Task: estimate the r2SCAN meta-GGA result for a Ga atom (bonded to 5 O; to 4 O without the defect; 3.10 Å from the defect) at interstitial H (charge -1; as a hydroxyl; nearest metals Ga at 2.3 Å, Ga at 2.6 Å, In at 2.9 Å, Ga at 2.9 Å and Zn at 3.0 Å) in amorphous InGaZnO₄ generated with a cooling rate of 270 K/ps (remark: not checked against measurements; a learned potential made the glass; metals trap two of the electrons, and in HSE06 such forms are almost never as stable as charge +1; includes a lasting rearrangement of the glass; without the cell's charged background, about 0.2 eV higher per unit of positive charge; with the core hole its sign may differ).
Answer: initial-state Ga 1s binding-energy shift (relative to its element's mean in the defect-free film) -0.09 eV and initial-state Ga 1s binding-energy shift (relative to the same atom without the defect) -0.26 eV